DFT results

Cd4ZnMg3S8 (space group Pm) by LDA → mass density 3.889 g/cm³, mean nearest-neighbour distance 2.411 Å, unit-cell edge length a 6.939 Å, b-axis lattice constant 3.997 Å, cell length c 13.00 Å, ∠(a, c) of the conventional cell 90.00 deg
L12 Ti3Al (space group Pm-3m) by PBE → mass density 4.276 g/cm³, mean nearest-neighbour distance 2.861 Å, unit-cell edge length a 4.046 Å, average distance between Al and its 12 nearest neighbours 2.861 Å, average distance between Ti and its 12 nearest neighbours 2.861 Å; vs experimental value: Ti3Al (P63/mmc): density = 4.2 g/cm³
In3AlGaN5 (space group Cm) by PBEsol → mass density 6.293 g/cm³, mean nearest-neighbour distance 1.986 Å, unit-cell edge length a 11.21 Å, b-axis lattice constant 3.353 Å, cell length c 8.255 Å, ∠(a, c) of the conventional cell 119.6 deg
TaNbS3Se (space group Pm) by PBE+D3(BJ) → mass density 6.369 g/cm³, mean nearest-neighbour distance 2.481 Å, unit-cell edge length a 5.770 Å, b-axis lattice constant 3.328 Å, cell length c 12.19 Å, ∠(a, c) of the conventional cell 90.45 deg
AlB3As4 (space group P-43m) by PBEsol → mass density 4.695 g/cm³, mean nearest-neighbour distance 2.156 Å, unit-cell edge length a 5.026 Å, average distance between B and its 4 nearest neighbours 2.132 Å, average distance between Al and its 4 nearest neighbours 2.323 Å
TaSeS (space group P3m1) by PBE+D3(BJ) → mass density 8.179 g/cm³, mean nearest-neighbour distance 2.510 Å, average distance between Se and its 3 nearest neighbours 2.594 Å, average distance between S and its 3 nearest neighbours 2.469 Å
AlGaIn2Sb3As (space group Amm2) by PBEsol → mass density 5.303 g/cm³, mean nearest-neighbour distance 2.599 Å, unit-cell edge length a 8.814 Å, b-axis lattice constant 8.765 Å, cell length c 12.43 Å, average distance between Sb and its 4 nearest neighbours 2.735 Å
Al4YN5 (space group I4/m) by PBEsol → mass density 4.558 g/cm³, mean nearest-neighbour distance 1.981 Å, unit-cell edge length a 6.629 Å, cell length c 4.424 Å, average distance between Al and its 6 nearest neighbours 2.112 Å
Fe4CoMnO8 (space group F-43m) by PBE → mass density 5.614 g/cm³, unit-cell edge length a 8.196 Å, average distance between Mn and its 4 nearest neighbours 1.964 Å; vs experimental value: Mn0.5Co0.5Fe2O4 (alloy, spinel, Fd-3m): density = 5.18 g/cm³ (powder, X-ray density, ball milled from metal oxides, minor impurity phase, X-ray diffraction)
Nb2Y5LaO14 (space group C2/m) by PBE → mass density 5.527 g/cm³, mean nearest-neighbour distance 2.102 Å, unit-cell edge length a 7.423 Å, b-axis lattice constant 10.63 Å, cell length c 7.565 Å, ∠(a, c) of the conventional cell 90.07 deg
Li4La4SiGe5 (space group Cm) by PBEsol → mass density 5.549 g/cm³, mean nearest-neighbour distance 2.716 Å, unit-cell edge length a 18.79 Å, b-axis lattice constant 4.491 Å, cell length c 6.914 Å, ∠(a, c) of the conventional cell 90.01 deg
Au5AgPt6 (space group I4mm) by PBEsol → mass density 19.66 g/cm³, mean nearest-neighbour distance 2.777 Å, unit-cell edge length a 3.956 Å, cell length c 24.43 Å, average distance between Au and its 12 nearest neighbours 2.860 Å, average distance between Ag and its 12 nearest neighbours 2.847 Å
Fe4Re4Hf2CdMg (space group P1) by PBEsol → mass density 13.59 g/cm³, mean nearest-neighbour distance 2.610 Å, unit-cell edge length a 5.003 Å, b-axis lattice constant 5.006 Å, cell length c 8.229 Å, average distance between Mg and its 16 nearest neighbours 2.966 Å
Cu3TaSeS3 (space group R3m) by PBEsol → mass density 5.576 g/cm³, mean nearest-neighbour distance 2.325 Å, unit-cell edge length a 7.794 Å, cell length c 9.284 Å, average distance between S and its 4 nearest neighbours 2.318 Å, average distance between Se and its 4 nearest neighbours 2.459 Å
NbTaAl2O8 (space group Cm) by r2SCAN → mass density 5.303 g/cm³, mean nearest-neighbour distance 1.830 Å, unit-cell edge length a 16.07 Å, b-axis lattice constant 3.585 Å, cell length c 4.955 Å, ∠(a, c) of the conventional cell 90.05 deg
ReWMoNbS8 (space group Pmm2) by r2SCAN+D3(BJ) → mass density 6.288 g/cm³, mean nearest-neighbour distance 2.399 Å, unit-cell edge length a 3.233 Å, b-axis lattice constant 11.97 Å, cell length c 5.563 Å, average distance between W and its 6 nearest neighbours 2.409 Å
Ga2InSc3N6 (space group C2/m) by PBEsol → mass density 6.054 g/cm³, mean nearest-neighbour distance 2.168 Å, unit-cell edge length a 5.470 Å, b-axis lattice constant 9.478 Å, cell length c 5.327 Å, ∠(a, c) of the conventional cell 110.0 deg
Ti3Pb2BaO9 (space group P3m1) by PBE → mass density 7.088 g/cm³, mean nearest-neighbour distance 2.022 Å, unit-cell edge length a 5.675 Å, cell length c 7.049 Å, average distance between Ba and its 12 nearest neighbours 2.862 Å, average distance between Pb and its 12 nearest neighbours 2.865 Å
MoRb4Se4 (space group P-43m) by PBE → mass density 3.621 g/cm³, mean nearest-neighbour distance 2.909 Å, unit-cell edge length a 7.018 Å, avg. NN distance (Se) 2.454 Å
Al4PdNiO8 (space group F-43m) by PBEsol → mass density 4.820 g/cm³, mean nearest-neighbour distance 1.933 Å, unit-cell edge length a 8.206 Å, average distance between Ni and its 4 nearest neighbours 1.980 Å, average distance between Pd and its 4 nearest neighbours 2.054 Å
Sn2CdCaO6 (space group R3) by r2SCAN → mass density 6.066 g/cm³, mean nearest-neighbour distance 2.099 Å, unit-cell edge length a 5.495 Å, cell length c 15.26 Å, average distance between Ca and its 6 nearest neighbours 2.368 Å, average distance between Cd and its 6 nearest neighbours 2.368 Å
Sn3Co4V4Si (space group P-43m) by PBE → mass density 7.343 g/cm³, mean nearest-neighbour distance 2.438 Å, unit-cell edge length a 5.711 Å, average distance between Si and its 4 nearest neighbours 2.365 Å, average distance between Sn and its 4 nearest neighbours 2.511 Å
LaYGe2O7 (space group C2) by PBEsol → mass density 4.994 g/cm³, mean nearest-neighbour distance 1.854 Å, unit-cell edge length a 7.214 Å, b-axis lattice constant 9.259 Å, cell length c 4.920 Å, ∠(a, c) of the conventional cell 101.0 deg
InTaO4 (space group Cmc21) by r2SCAN → mass density 7.677 g/cm³, mean nearest-neighbour distance 1.961 Å, unit-cell edge length a 3.643 Å, b-axis lattice constant 16.30 Å, cell length c 5.241 Å, average distance between In and its 7 nearest neighbours 2.332 Å